| crystal | system | theory | remark | result | measured |
|---|---|---|---|---|---|
| Cu(111)/Sn-terminated CaSnO3(010) interface | - | r²SCAN+rVV10 | - | spacing 1.71 Å | - |
| Ti3C2Cl2–monolayer BiOBr interface | - | r²SCAN+rVV10 with HSE06 band edges | this method failed a lab check: a barrier's change between two contacts, against spectra | hole barrier 3.229 eV | - |
| InGaSb2(112) [P-4m2] [zincblende (110)]/AlSb(110) [F-43m] interface | - | r²SCAN+rVV10 with dielectric-dependent hybrid r²SCAN band edges | not checked against measurements | valence offset (film less substrate) 0.64 eV; conduction offset (film less substrate) -0.98 eV | - |
| ZrSeS/MoTeS vdW heterojunction | - | HSE06 with r²SCAN's spin-orbit shift | - | calculated lower sheet's gap 1.490 eV; calculated upper sheet's gap 1.376 eV | - |
| CaAg(001) [Cmcm]/PrOI(001) [P4/nmm] interface | - | r²SCAN+rVV10 | this method failed a lab check: work of separation | work of separation 0.30 J/m² | - |
| PtGeSe(010) [Pca21]/InGaAs2(001) [P-4m2] [zincblende (100)] interface | - | r²SCAN+rVV10 with HSE06 band edges | - | valence offset (film less substrate) -0.45 eV; conduction offset (film less substrate) -0.11 eV | - |
| Ga0.5625Al0.4375N/In0.0625Al0.75Ga0.1875N interface (substrate: GaN(0001)) | - | HSE06 + SOC | this method failed a lab check: barrier for holes | hole barrier from the first layer into the second 0.156 eV | - |
| AlAs(110) [F-43m] covered by HfN(100) [Fm-3m] | - | r²SCAN+rVV10 with HSE06 band edges | this method failed a lab check: a barrier's change between two metals on one substrate | electron barrier 1.22 eV; hole barrier 0.76 eV | - |
| Cu/ZnO(0001) interface | - | r²SCAN with HSE06 band edges | this method failed its lab check | electron barrier 0.14 eV; hole barrier 2.36 eV | Cu on ZnO: Schottky barrier for electrons = 0.45 eV (300 K) |
| 4H-SiC/amorphous Sn0.6Sc0.4O1.8 interface | - | r²SCAN with hybrid band edges | a learned potential made the glass | hole barrier 1.993 eV | - |
| F-43m TbNiSb(110) on Pnma YF3(010) | - | r²SCAN+rVV10 | - | work of separation 0.91 J/m²; shortest distance across 2.30 Å; interface dipole 0.66 eV | - |
| film of largely disordered CaMo on amorphous Al2O3, with 2 interfacial O atoms per nm² | - | r2SCAN meta-GGA | a learned potential made the glass; this method failed its lab check | effective work function 3.222 eV | - |
| Re(0001) on YOF(0001) (rhombohedral oxyfluoride structure) | - | r²SCAN+rVV10 | this method failed a lab check: a work of adhesion's change between two substrates | work of separation 0.59 J/m²; work of adhesion (at most twice the metal's surface energy) 0.59 J/m²; contact angle 145 degrees | - |
| BaMg2Bi2(0001) [P-3m1]/In6WO12(0001) [R-3] interface | - | r²SCAN+rVV10 with HSE06 band edges | - | valence offset (film less substrate) 3.69 eV; conduction offset (film less substrate) 0.54 eV | - |
| Pt6Si5(001) [P21/m]/NbTe4(110) [P4/mcc] interface | - | r²SCAN+rVV10 | - | work of separation 1.15 J/m²; shortest distance across 2.62 Å; contact potential 1.24 eV | - |
| interfacial carbon impurity on silicon lattice sites, Ti5Si3(10-11) on Si(001) | incorporated dose: 1.69x10^14 at/cm2 | HSE06 hybrid DFT | another sort of site lies lower; a lone dopant may differ; an idealized interface; the same calculation in r2SCAN failed its lab check | electron barrier 0.17 eV; hole barrier 0.98 eV | - |
| LaYO3(100) [Pnma]/WC(10-10) [P-6m2] interface | - | r²SCAN+rVV10 | an idealized interface; this method failed its lab check | inverse interface capacitance with frozen ions 0.7 m²/F; added equivalent oxide thickness with frozen ions 0.2 Å | - |
| Au(001)/TiN(110) interface | - | r²SCAN+rVV10 | - | work of separation 2.36 J/m²; work of adhesion (at most twice the metal's surface energy) 2.36 J/m²; contact angle 46 degrees; spacing 2.33 Å | - |
| Au(001)/HfSiO4(100) interface | - | r²SCAN+rVV10 with HSE06 band edges | - | electron barrier 3.08 eV | - |
| RuAl(110)/YOF(0001) interface | - | r²SCAN+rVV10 with HSE06 band edges | - | electron barrier 3.07 eV | - |
| Ti2AlC/BAs(110) interface | - | r²SCAN with HSE06 band edges | this method failed a lab check: a barrier's change between two contacts on one III–V crystal; this method failed a lab check: a barrier's change between two nitrides or other such compounds on Si or Ge | electron barrier 1.26 eV; hole barrier 0.50 eV | - |
| ZnS(110) [F-43m]/HfSiO4(101) [I41/amd] interface | - | r²SCAN+rVV10 with HSE06 band edges | - | valence offset (film less substrate) 2.21 eV; conduction offset (film less substrate) -1.67 eV | - |
| SiO2(100) [I-42d] covered by Sm(0001) [P63/mmc] | - | r²SCAN+rVV10 with HSE06 band edges | this method failed a lab check: a barrier's change between two metals on one substrate; 4f levels left out | electron barrier 2.17 eV; hole barrier 5.66 eV | - |
| HfNBr/phosphorene vdW heterojunction | - | r²SCAN+rVV10 with HSE06 band edges | - | electron barrier from the lower sheet into the upper -0.194 eV | - |
| PbTiO3(100) [Pm-3m]/SmSI(0001) [R-3m] interface | - | r²SCAN+rVV10 | - | work of separation 0.25 J/m²; shortest distance across 3.38 Å; interface dipole -0.15 eV | - |
| GaGeTe(0001) [R-3m]/Ba3As14(011) [P21/c] interface | - | r²SCAN+rVV10 with HSE06 band edges | - | valence offset (film less substrate) 0.41 eV; conduction offset (film less substrate) -0.55 eV | - |
| substitutional C on the Si site at the GaP/Si(001) interface | incorporated dose: 1.69x10^14 at/cm2 | HSE06 hybrid DFT | - | energy relative to the main interface site (in place of Si, in the interior of Si) 0.38 eV; energy relative to the main interface site (in place of Si, in the second atomic layer of Si) 0.00 eV | - |
| SrZrO3(110) [Pm-3m] covered by ZrSiS(001) [P4/nmm] | - | r²SCAN+rVV10 with HSE06 band edges | this method failed a lab check: a barrier's change between two metals on one substrate | electron barrier 1.42 eV; hole barrier 3.43 eV | - |
| Ti3Al(0001) [P63/mmc]/Mg3NF3(100) [Pm-3m] interface | - | r²SCAN+rVV10 | - | shortest distance across 2.02 Å; interface dipole 1.93 eV | - |
| amorphous Y2O3 on Ga2AsP | - | dielectric-dependent PBE0 | a learned potential made the glass; this method failed its lab check | calculated insulator gap 5.464 eV | - |
| B in place of Si at the interface of Mo(110) on 4H-SiC(0001) | 1.22×10¹⁴ per cm² | r2SCAN meta-GGA | the cell has a built-in field; a lone dopant may differ; an idealized interface; this method failed its lab check on Si and Ge | electron barrier 1.53 eV; hole barrier 1.07 eV | - |
| MoO2(100) [P42/mnm]/PrAlO3(10-14) [R-3c] interface | - | r²SCAN+rVV10 | this method failed a lab check: work of separation | work of separation 1.56 J/m² | - |